r2SCAN ΔSCF on r2SCAN+rVV10 geometries gives a surface O atom (bonded to 3 Hf, and to Hf of the adsorbate; 1.5 Å below the adsorbate-free surface's top heavy atom) beside the adsorbed product of the step O-HfCl3* + H2O → O-HfCl2(OH)* + HCl (earlier: HfCl4 binds at O-H and loses Cl as HCl) on HfO$_{2}$(-111) (monoclinic, hydroxylated, 2.3 terminal OH nm⁻² + 2.3 bridging OH nm⁻²) (surface concentration Γ = 0.76 nm⁻²) (remark: its lab check passed, but had no case like this; the product may have lower forms) an O 1s core-level binding energy (CLBE, from the surface's pre-adsorption vacuum level, aligned to one measured peak) of 535.12 eV, a binding energy offset of the oxygen 1s photoemission peak from the substrate's own peak of -0.08 eV, an initial-state O 1s chemical shift referenced to the substrate signal of -0.15 eV and a screening component of the substrate-referenced oxygen 1s binding-energy shift of 0.07 eV.
rev-vdW-DF2 predicts that the conversion of an adsorbed C5 ring to adsorbed CCCCC on Rh(111) (ring-C5: a ring of bare carbon atoms) (remark: not checked against measurements) has a ΔE$_{rxn}$ (species adsorbed separately) of -1.61 eV.
r2SCAN+rVV10 predicts that the reaction Al(CH3)3(g) + NH2* → NH(Al(CH3)2)* + CH4(g) (exchange with a surface group; the two bonds swap partners) at a surface Al atom on otherwise H-covered AlN(0001) (H on three top atoms in four, a neighbouring Al bears H, 1.00 nm² cell) (remark: the surface rearranged as it relaxed) has a difference in zero-point energy between the separated products and the separated reactants (products minus reactants) of 0.01 eV.
r2SCAN+rVV10 on rescaled rev-vdW-DF2 geometries predicts that I-doped Pd(100) (one substitutional I in the topmost layer) (off-site relaxation of I) (remark: the same calculation in rev-vdW-DF2 missed its lab check on pure metals) has an incorporation energy of I in place of Pd (I supplied by gaseous HI minus ½ H$_{2}$, displaced atom going to crystalline Pd) of -1.97 eV and a seg. energy (ref. like site at depth 3.9 Å, negative favors this site) of -2.26 eV.